{"compound": "MoGeSi", "space_group": "Fdd2", "method": "PET-MAD-S 1.6 (machine-learned potential)", "incompressibility [GPa]": 171}
{"compound": "Nb4Li3NaO12", "space_group": "No. 146", "method": "SevenNet-l3i5 (machine-learned potential)", "incompressibility [GPa]": 94}
{"compound": "Mg3Cd5Zn2S6Se4", "space_group": "P1", "method": "PET-OMat-S (machine-learned potential)", "incompressibility [GPa]": 51}
{"compound": "SeS", "space_group": "C2", "method": "MACE-MPA-0+D3(BJ) (machine-learned potential)", "remark": "doubtful: it relaxed to a cell whose proportions differ from the given one's by over 8%", "incompressibility [GPa]": 16}